{"compound": "NaAlP2Se6", "system": "sheet", "method": "WC", "ionisation energy [eV]": 6.10}
{"compound": "Zn3As2O6", "space_group": "P21/c", "method": "optB86b-vdW", "remark": "doubtful", "hole effective mass (harmonic mean over directions) [m₀]": 2.957}
{"compound": "trigonal Zr3HfSb2P2", "space_group": "P3m1, no. 156", "system": "(11-20) surface plane, slab thickness = 7.6 Å", "method": "PET-OMat-S (machine-learned potential)", "specific surface energy [J/m²]": 1.43}
{"compound": "monoclinic InPtF6", "space_group": "C2/m, no. 12", "system": "sheet, number of layers: 2", "method": "rVV10", "WF [eV]": 6.70}
{"compound": "rhombohedral Al6As5Sb", "space_group": "R3, no. 146", "system": "neutral As vacancy (site 3 of 3), supercell of 48 atoms", "method": "LDA", "remark": "doubtful", "net μ_spin per cell [μB]": 0.433, "largest on-site spin moment [μB]": 0.023}
{"compound": "gamma-TeO2", "space_group": "P212121", "system": "As substituting for O (next to 1 Te), 1 in 16", "method": "PBEsol", "substitution energy [eV]": 4.14}
{"compound": "trigonal Al2Ga3Y", "space_group": "P-3m1, no. 164", "system": "(10-10) surface plane, slab thickness = 7.8 Å", "method": "PBEsol", "WF [eV]": 4.39}
{"compound": "monoclinic MnTiSe4", "space_group": "C2/m, no. 12", "system": "sheet, number of layers: 2", "method": "r²SCAN+rVV10", "WF [eV]": 5.52}